First-principles data

Zn4GeSiS4 [R3m] / r²SCAN / formation energy -0.7 eV atom⁻¹
Sn4Ba [Cmcm] / r²SCAN / cell volume per atom 31 Å3/atom
KTlIn2Te4 [I422], temperature: 600, bands: hse06, carriers: electrons, doping: 19 / AMSET without the carriers' screening of phonons (r2SCAN's bands fitted to HSE06's, with spin-orbit coupling) / electron mobility at 600 K (AMSET) 23 cm²/Vs / μ_e (AMSET, 600 K, second-best axis) 15 cm²/Vs / POP share of the total electron scattering rate at 600 K (pure crystal) 97 % / electron POP scattering rate at 600 K (undoped crystal) 225.4 per ps / μ_e (n = 10¹⁹ cm⁻³, 600 K, AMSET) 22 cm²/Vs / n-type electrical conductivity from AMSET at a carrier density of 10¹⁹ cm⁻³ and T = 600 K 35 S/cm
Ge3Ir2S3 [R-3], carriers: holes / PBEsol, with HSE06's band energies / μ_h (best axis, full matrix elements) 1700 cm²/Vs / in-plane hole mobility (ab plane of a tetragonal, trigonal or hexagonal crystal) 1700 cm²/Vs / mobility of holes in the c direction for tetragonal, trigonal or hexagonal symmetry 1100 cm²/Vs / product of the hole mobility and the 3/2 power of the relative DOS effective mass 98 cm²/Vs / τ_m (holes) 150 fs / magnitude of the thermoelectric power α for hole doping of 10¹⁸ cm⁻³ within that model 240 μV/K
BaNd3CuTe4 [R3m] / r2SCAN, from the optical spectrum / intraband plasma energy ħω_p 3.23 eV
CuPdO2 [I4122], temperature: 300 / r2SCAN+U / four-phonon scattering fraction for heat-carrying modes at 300 K from the Boltzmann transport equation with r2SCAN+U 11.2 % / Λ_50 (r2SCAN+U phonon BTE, 300 K) 186.1 nm / Δκ_lat/κ_lat on full isotopic enrichment of every element (r2SCAN+U, 300 K) 6.2 %
Pr2K4Se3S4 [P2] / r2SCAN+rVV10 / formation energy -1.7 eV atom⁻¹
FeZn7 [Fm-3m] / r²SCAN / formation energy 0.0 eV atom⁻¹